With HSE, we obtain for phosphorus-site arsenic (site 3 of 3) in La2Ni4GeP3 (space group #35) (1 in 9) an electronic DOS in a window of about ±0.4 eV centered on the Fermi energy of 0.308 states/eV per atom.